According to r2SCAN meta-GGA, the (110) surface of Pd3Ca2 in Cmce, orthorhombic (7.0-Å-thick slab) has a mean NN distance of 2.725 Å, a slab thickness between the outermost nuclei of 5.870 Å and a minimum interatomic distance of 2.602 Å.
At the r2SCAN meta-GGA level, the (001) surface of Ru2Ta in I41/amd, tetragonal (12.0-Å-thick slab) shows a mean NN distance of 2.669 Å, a slab thickness between the outermost nuclei of 10.06 Å and a minimum interatomic distance of 2.621 Å.
At the r2SCAN meta-GGA level, the (100) surface of rutile germanium(IV) oxide in P42/mnm, tetragonal (6.6-Å-thick slab) shows a mean NN distance of 1.841 Å, a slab thickness between the outermost nuclei of 6.338 Å and a minimum interatomic distance of 1.815 Å.
According to r2SCAN meta-GGA, the (10-10) surface of Sn2CuCo in P-3m1, trigonal (3.4-Å-thick slab) has a mean NN distance of 2.563 Å, a slab thickness between the outermost nuclei of 2.081 Å and a minimum interatomic distance of 2.540 Å.
According to r2SCAN meta-GGA, the (11-20) surface of BaAuSn in P63/mmc (7.0 Å film) has a mean NN distance of 2.955 Å, a slab thickness between the outermost nuclei of 4.980 Å and a minimum interatomic distance of 2.668 Å.
At the r2SCAN meta-GGA level, the (101) surface of RhCu in I41/amd (9.9 Å film) shows a mean NN distance of 2.538 Å, a slab thickness between the outermost nuclei of 8.854 Å and a minimum interatomic distance of 2.513 Å.
At the DFT (PBEsol) level, a (100) film of HgCdS2 (~10 Å slab cut parallel to {110} of the cubic parent structure, with Te occupying the outermost S sites) shows a mean NN distance of 2.536 Å, a thickness d from the bottommost to the topmost atom of 9.456 Å and a d_NN between a substituted site and the rest of the film of 2.711 Å.
According to HSE06 hybrid DFT, the (11-20) surface of AlZnAsS in R3m, rhombohedral (7.8-Å-thick slab) has a mean NN distance of 2.322 Å, a slab thickness between the outermost nuclei of 6.608 Å and a minimum interatomic distance of 2.233 Å.
According to r2SCAN meta-GGA, the (010) surface of AgPd5Ca6 in Cmmm, orthorhombic (14.9-Å-thick slab) has a mean NN distance of 2.953 Å, a slab thickness between the outermost nuclei of 12.83 Å and a minimum interatomic distance of 2.870 Å.
At the r2SCAN meta-GGA level, the (10-10) surface of AlFe3Y2 in P63/mmc, hexagonal (4.5-Å-thick slab) shows a mean NN distance of 2.553 Å, a slab thickness between the outermost nuclei of 3.262 Å and a minimum interatomic distance of 2.288 Å.
At the r2SCAN meta-GGA level, the (11-20) surface of Ti4SnPN2 in P-6m2 (6.2 Å film) shows a mean NN distance of 2.167 Å, a slab thickness between the outermost nuclei of 5.311 Å and a minimum interatomic distance of 1.948 Å.
According to DFT (PBEsol), the (101) surface of Co4YBaP4 in P4/mmm, tetragonal (3.5-Å-thick slab) has a mean NN distance of 2.285 Å, a slab thickness between the outermost nuclei of 3.415 Å and a minimum interatomic distance of 2.097 Å.
At the r2SCAN meta-GGA level, the (11-20) surface of RuCrMo2N4 in P3m1, trigonal (5.6-Å-thick slab) shows a mean NN distance of 1.983 Å, a slab thickness between the outermost nuclei of 4.285 Å and a minimum interatomic distance of 1.904 Å.
According to HSE06 hybrid DFT, the (110) surface of Bi2SeO6 in Ccce (10.7 Å film) has a mean NN distance of 1.873 Å, a slab thickness between the outermost nuclei of 10.48 Å and a minimum interatomic distance of 1.612 Å.
At the r2SCAN meta-GGA level, the (100) surface of LaFeSi2 in Cmcm (8.2 Å film) shows a mean NN distance of 2.496 Å, a slab thickness between the outermost nuclei of 6.941 Å and a minimum interatomic distance of 2.274 Å.
At the r2SCAN meta-GGA level, the (010) surface of Pb4SrSe5 in Immm, orthorhombic (9.2-Å-thick slab) shows a mean NN distance of 3.013 Å, a slab thickness between the outermost nuclei of 6.152 Å and a minimum interatomic distance of 2.958 Å.